- Ca₂PtAuP₂ (space group P6̄m2), (001) in-plane biaxial strain of +3%: HISS+SOC cell volume per atom 21 Å^3/atom